Simulation summary

compound; case; functional; remark; Hf 4f7/2 BE (vs. E_vac of the adsorbate-free surface, one-point calibration to experiment) [eV]
monoclinic HfO2(001) hydroxylated to 7.6 bridged OH groups/nm²; "surface Hf atom (bonded to 6 O, and to N of the adsorbate; 1.1 Å below the adsorbate-free surface's top heavy atom; one of 2 alike) beside the adsorbed product of the step O-H* + Ta(NMe2)5 → O-Ta(NMe2)4* + HNMe2, coverage 0.95 per nm²"; r2SCAN ΔSCF on r2SCAN+rVV10 geometries; "its lab check passed, but had no case like this; its calibration, in a metal, may not carry over; the product may have lower forms; less sure for a transition metal in a compound"; 21.17
monoclinic ZrO2(-111) hydroxylated to 4.5 bridged OH groups/nm²; Hf atom (bonded to 4 I, and to 2 O of the surface) of intact adsorbed HfI4, coverage 0.75 per nm²; r2SCAN ΔSCF on r2SCAN+rVV10 geometries; "its lab check passed, but had no case like this; its calibration, in a metal, may not carry over; a bond of the surface opens; less sure for a transition metal in a compound"; 21.32